DFT results

When an O atom (bonded to 2 Ga and 1 Zn at 1.85 to 1.93 Å) in amorphous InGaZnO4 with a low mass density of 5.53 g cm⁻³ (non-defective cell, melt-quench realization 2) is calculated with HSE06 on r2SCAN geometries (remark: such values missed their lab check; a learned potential made the glass), the ¹⁷O quadrupolar coupling constant C_Q is 5.21 MHz.